First-principles data

orthorhombic (Pca2_1) Hf0.5Zr0.5O2(001) ferroelectric capacitor with N-terminated TiN(111) electrodes at zero bias, 10 cation monolayers, chemically ordered, rocksalt TiN epitaxially strained to the ferroelectric, atomically sharp interfaces, monodomain, P referenced to the Fm-3m fluorite phase
functional: PBEsol on r²SCAN+rVV10 geometries
remark: the same calculation in HSE06 missed its lab check; an electrode reconstructed
Φn (P pointing away from the interface): 2.29 eV
conduction-band offset from the electrode Fermi level (P toward the interface): 3.85 eV
φBp at the interface where P points from the electrode into the film: 1.77 eV
p-type Schottky barrier with polarisation pointing towards the interface: 0.21 eV

(0001)-oriented wurtzite Al0.67Sc0.33N between shorted (110)-oriented molybdenum electrodes, 8 cation planes thick, ordered alloy with zigzag chains of the rarer cation, bcc Mo strained to fit the film, abrupt single-domain model, with W in place of the metal of the electrode's first plane at its top interface, polarized away from the top interface
functional: r²SCAN+rVV10
remark: the same calculation in HSE06 missed its lab check
Φn (P pointing away from the interface): 1.02 eV
conduction-band offset from the electrode Fermi level (P toward the interface): 1.43 eV
φBp at the interface where P points from the electrode into the film: 2.32 eV
p-type Schottky barrier with polarisation pointing towards the interface: 1.90 eV

zero-bias MIM junction of FE Hf0.5Zr0.5O2(001) (Pca2_1) with Mo(110) on both sides, 8 cation layers thick, ordered cation sublattice, bcc Mo matched to the film's in-plane cell, single-domain model with abrupt interfaces, polarization taken relative to cubic fluorite, Ta-substituted first electrode plane at the top interface, polarization pointing toward that interface
functional: LDA on r²SCAN+rVV10 geometries
remark: the same calculation in HSE06 missed its lab check
Φn (P pointing away from the interface): 1.26 eV
conduction-band offset from the electrode Fermi level (P toward the interface): 0.96 eV
φBp at the interface where P points from the electrode into the film: 2.73 eV
p-type Schottky barrier with polarisation pointing towards the interface: 3.03 eV

(0001)-oriented wurtzite AlN between shorted (111)-oriented platinum electrodes, 8 cation planes thick, fcc Pt strained to fit the film, abrupt single-domain model, with 1 N removed and 1 O added for each outermost cation at its top interface, polarized away from the top interface
functional: TASK on r²SCAN+rVV10 geometries
remark: the same calculation in HSE06 missed its lab check; an electrode reconstructed
Φn (P pointing away from the interface): 3.54 eV
conduction-band offset from the electrode Fermi level (P toward the interface): 4.39 eV
φBp at the interface where P points from the electrode into the film: 2.49 eV
p-type Schottky barrier with polarisation pointing towards the interface: 1.65 eV

orthorhombic (Pca2_1) HfO2(001) ferroelectric capacitor with Ti-terminated TiN(111) electrodes at zero bias, 8 cation planes thick, rock-salt TiN strained to fit the film, abrupt single-domain model, polarization counted from cubic fluorite, with 1 O added for each outermost cation at its top interface, polarized toward the top interface
functional: PBEsol on r²SCAN+rVV10 geometries
remark: the same calculation in HSE06 missed its lab check
Φn (P pointing away from the interface): 0.93 eV
conduction-band offset from the electrode Fermi level (P toward the interface): 0.74 eV
φBp at the interface where P points from the electrode into the film: 3.45 eV
p-type Schottky barrier with polarisation pointing towards the interface: 3.64 eV

zero-bias MIM junction of FE Hf0.5Zr0.5O2(111) (Pca2_1) with Ru(0001) on both sides, 6 cation planes thick, ordered alloy, hcp Ru strained to fit the film, single domain, polarization counted from cubic fluorite, with Ga in place of all the outermost cations and 1/2 O removed for each outermost cation at its top interface, polarized away from the top interface
functional: r²SCAN+rVV10
remark: the same calculation in HSE06 missed its lab check
Φn (P pointing away from the interface): 2.21 eV
conduction-band offset from the electrode Fermi level (P toward the interface): 2.03 eV
φBp at the interface where P points from the electrode into the film: 2.30 eV
p-type Schottky barrier with polarisation pointing towards the interface: 2.48 eV

orthorhombic (Pca2_1) Hf0.5Zr0.5O2(001) ferroelectric capacitor with Ta-terminated TaN(111) electrodes at zero bias, 8 cation planes thick, ordered alloy, rock-salt TaN strained to fit the film, abrupt single-domain model, polarization counted from cubic fluorite, with 1 O removed for each outermost cation at its top interface, polarized away from the top interface
functional: PBEsol on r²SCAN+rVV10 geometries
remark: the same calculation in HSE06 missed its lab check
Φn (P pointing away from the interface): 1.27 eV
conduction-band offset from the electrode Fermi level (P toward the interface): 1.59 eV
φBp at the interface where P points from the electrode into the film: 2.78 eV
p-type Schottky barrier with polarisation pointing towards the interface: 2.46 eV

a shorted capacitor of tetragonal (P4mm) PbTiO3 (001) between Pt(001) electrodes, 17 cation planes thick, ending in PbO, fcc Pt strained to fit the film, abrupt single-domain model, with Ba in place of all the outermost cations at its top interface, polarized away from the top interface
functional: r²SCAN+rVV10
remark: the same calculation in HSE06 missed its lab check
Φn (P pointing away from the interface): 1.56 eV
conduction-band offset from the electrode Fermi level (P toward the interface): 0.94 eV
φBp at the interface where P points from the electrode into the film: 0.47 eV
p-type Schottky barrier with polarisation pointing towards the interface: 1.09 eV

a shorted capacitor of polar (Pca21) ZrO2 (001) between W(110) electrodes, 8 cation planes thick, bcc W strained to fit the film, abrupt single-domain model, polarization counted from cubic fluorite, with 1 O added for each outermost cation at its top interface, polarized away from the top interface
functional: LDA on r²SCAN+rVV10 geometries
remark: the same calculation in HSE06 missed its lab check
Φn (P pointing away from the interface): 1.58 eV
conduction-band offset from the electrode Fermi level (P toward the interface): 1.61 eV
φBp at the interface where P points from the electrode into the film: 2.23 eV
p-type Schottky barrier with polarisation pointing towards the interface: 2.20 eV

(0001)-oriented wurtzite Al0.67Sc0.33N between shorted (111)-oriented platinum electrodes, film 8 cation layers thick, zigzag-chain ordering of the rarer cation, fcc Pt coherently strained to the film, abrupt monodomain model, top electrode's interface-facing metal layer fully substituted by Ti, P pointing toward the bottom interface
functional: LDA on r²SCAN+rVV10 geometries
remark: the same calculation in HSE06 missed its lab check; an electrode reconstructed
Φn (P pointing away from the interface): 0.40 eV
conduction-band offset from the electrode Fermi level (P toward the interface): 1.90 eV
φBp at the interface where P points from the electrode into the film: 2.48 eV
p-type Schottky barrier with polarisation pointing towards the interface: 0.99 eV

short-circuited Co/wz-Al0.67Sc0.33N/Co heterostructure with all layers (0001)-oriented, monodomain film with 8 cation planes and abrupt contacts, chemically ordered with the minority cation in zigzag chains, lattice mismatch taken up by straining the hcp Co
functional: PBEsol on r²SCAN+rVV10 geometries
remark: the same calculation in HSE06 missed its lab check; an electrode reconstructed
Φn (P pointing away from the interface): 1.19 eV
conduction-band offset from the electrode Fermi level (P toward the interface): 1.27 eV
φBp at the interface where P points from the electrode into the film: 1.63 eV
p-type Schottky barrier with polarisation pointing towards the interface: 1.55 eV

metal-ferroelectric-metal stack of (111)-oriented Pca2_1 Hf0.5Zr0.5O2 and Rh(111) electrodes at zero bias, 6 cation planes thick, ordered alloy, fcc Rh strained to fit the film, abrupt single-domain model, polarization counted from cubic fluorite, with 1/2 N added for each outermost cation at its top interface, polarized away from the top interface
functional: RPBE on r²SCAN+rVV10 geometries
remark: the same calculation in HSE06 missed its lab check
Φn (P pointing away from the interface): 2.40 eV
conduction-band offset from the electrode Fermi level (P toward the interface): 1.96 eV
φBp at the interface where P points from the electrode into the film: 1.73 eV
p-type Schottky barrier with polarisation pointing towards the interface: 2.17 eV